Calculated properties

Within r2SCAN+rVV10, ordered ZnGe0.5Si0.5P2 in I-4 is found to have a formation energy of -0.34 eV atom⁻¹. Within r2SCAN+U, Sr12Co6Si11O39(CO3) in P1 is found to have a density ρ of 3.99 g cm⁻³ and an energy above the convex hull of competing phases of 18 meV atom⁻¹. RhSiTe in Pbca was studied in HSE06, where its calculated band gap Eg equals 0.65 eV. Within HSE06, AcAs in Fm-3m is found to have a net spin moment of 0.00 Bohr magnetons per atom.